DFT results

- gas-phase dissociative ionization e⁻ + Ni(CO)3(CNMe) → Ni(CO)2(CNMe) + CO⁺ + 2 e⁻, CNMe: methyl isocyanide: ωB97M-V//ωB97X-D3(BJ) (remark: not checked against measurements) thermochemical threshold E_th(0 K) 15.16 eV
- gas-phase dissociative electron attachment e⁻ + InMe(OSiH3) → InMe + SiH3O⁻: ωB97M-V//ωB97X-D3(BJ) (remark: not checked against measurements) thermochemical threshold E_th(0 K) -0.45 eV